Calculated properties

Crystal  Symmetry  Theory  Density [g/cm³]  Energy above competing phases [meV/atom]  Cohesive energy [eV/atom]  States at Fermi level [per eV per atom]
strontium yttrium tin antimonide (SrYSnSb3)  P-3m1, #164  r2SCAN+rVV10  5.75  29  3.88  0.21